* Ca2Rh3Li [R-3m, No. 166]: HSE heat of formation -0.42 eV/atom
* NaLi2BiBr6 [R-3, No. 148]: PET-OMat-S (machine-learned potential) heat of formation -1.37 eV/atom